Computed values

HSE06+SOC run on MnF2 (manganese fluoride) [P4/nbm] finished: magnetization M = 0.0 μB/atom